DFT results

formula; symmetry; method; plasma frequency [eV]; rms Fermi velocity [×10⁵ m/s]; resistivity times mean free path [×10⁻¹⁶ Ω m²]; lowest plasma frequency [eV]; highest plasma frequency [eV]; resistivity times mean free path along best axis [×10⁻¹⁶ Ω m²]
ThCoGa; P-62m, No. 189; r²SCAN; 3.01; 3.14; 17.8; 2.63; 3.65; 12.5